Calculated properties

| Compound | Space group | Case | Functional | DOS within ~0.4 eV of EF [states/eV per atom] |
|---|---|---|---|---|
| BaBi4O6Cl2 | I4/mmm | neutral Bi vacancy (site 1 of 2), 26-atom cell | rVV10 | 0.824 |